Computed values

formula & space group & case & functional & remark & work function [eV] \\
\hline
In$_2$Te & - & (100) slab, about 9 Å thick, with thallium in place of the outermost indium & HSEsol & - & 3.7 \\
CoPt$_8$(1 0 0) & No. 139 & thickness t = 12.4 Å & DFT-r2SCAN & - & 5.2 \\
Zr$_3$Co$_2$Ga$_4$(0 1 0) & No. 12 & thickness t = 8.1 Å & BEEF-vdW & - & 4.3 \\
Nb$_4$Mn$_5$Al(1 1 0) & No. 123 & thickness t = 4.3 Å & DFT-r2SCAN & doubtful & 4.4 \\
Pd$_4$Cu(1 1 0) & No. 139 & thickness t = 5.8 Å & DFT-HSE06 & - & 4.9 \\
Ta$_3$Mo$_2$Fe(1 1 0) & No. 123 & thickness t = 8.9 Å & TM & - & 4.7 \\
Mg$_6$Pt$_2$Ag(10-11) & No. 164 & thickness t = 14.4 Å & DFT-PBEsol & - & 3.8 \\
RhTeBr & - & neutral Te-on-Br antisite in a sheet, 36-atom cell & DFT-r2SCAN & doubtful & 5.6 \\
In4SbTe3 & I4/mmm & (100) surface, 15.3 Å film & DFT-PBEsol & - & 4.3 \\
tungsten monoboride & - & (100) slab, about 10 Å thick, with vanadium in place of the outermost tungsten & DFT-PBEsol & - & 4.3 \\
FeCo$_4$(0001) & No. 166 & thickness t = 12.0 Å & BEEF-vdW & - & 4.6 \\
Sc2N & P63mc & (11-20) surface, 8.0 Å film & DFT-r2SCAN & - & 3.1 \\
CaCu$_2$Ge(10-10) & No. 194 & thickness t = 7.1 Å & r2SCAN+SOC & doubtful & 3.4 \\
TiVO$_4$(1 0 0) & No. 51 & thickness t = 7.6 Å & r2SCAN+D3(BJ)-ATM & - & 5.1 \\
Sr$_2$Rh & - & (111) slab, film thickness ~8 Å & DFT-PBEsol & - & 2.4 \\
Ti$_3$AsSe$_3$(10-10) & No. 176 & thickness t = 8.5 Å & DFT-r2SCAN & - & 4.5 \\
Nb2Ru & - & (001) film, about 10 Å thick, with Al for the outermost Nb & DFT (LDA) & - & 3.4 \\
Au$_4$Cu$_5$Zn & - & (100) slab, ~13 Å thick, indexed on the ordered crystal's axes & WC & - & 4.7 \\
LaRuGe(1 0 0) & No. 129 & thickness t = 4.3 Å & DFT (LDA) & - & 3.6 \\
NbNi$_2$Sn(1 1 0) & No. 225 & thickness t = 13.0 Å & DFT-PBEsol & - & 4.6 \\
HfMo$_2$N$_3$(10-10) & No. 182 & thickness t = 13.0 Å & DFT-HSE06 & doubtful: the differences between the cells may be largely numerical noise or rounding & 3.2 \\
Ni$_2$As(1 1 1) & No. 225 & thickness t = 15.6 Å & r2SCAN+rVV10 & - & 4.9 \\
NaAlSi(1 0 0) & No. 129 & thickness t = 10.3 Å & r2SCAN+D3(BJ) & - & 3.6 \\
TiPtSi2 & Pmn21 & (010) surface, 16.7 Å film & DFT-HSE06 & - & 3.9 \\
Ag$_2$Sn & - & (100) slab, about 7 Å thick, with indium in place of the outermost tin & DFT (LDA) & doubtful & 4.4 \\
TaNb$_2$VC$_2$(11-20) & No. 156 & thickness t = 7.7 Å & DFT-r2SCAN & - & 3.4 \\
Sc$_2$NiGa & - & (110) slab, approximately 9 Å thick, indexed in the ordered unit cell, with Co on the outermost Ni sites & DFT-r2SCAN & - & 3.8 \\
BaPd$_2$Ga(10-10) & No. 166 & thickness t = 7.6 Å & DFT-HSE06 & - & 3.0 \\
Ti$_5$In$_2$Sn(1 0 0) & No. 139 & thickness t = 4.1 Å & DFT (LDA) & - & 4.3 \\
SrCu$_2$As$_2$ & - & (100) slab, ~11 Å thick, indexed on the ordered crystal's axes & DFT-r2SCAN & - & 3.9 \\
NbMoS$_4$ & No. 59 & two-dimensional crystal, 1 layer thick & HSE06+D3(BJ) & - & 6.3 \\
TiCoGeSi(1 0 0) & No. 31 & thickness t = 7.6 Å & WC & - & 4.5 \\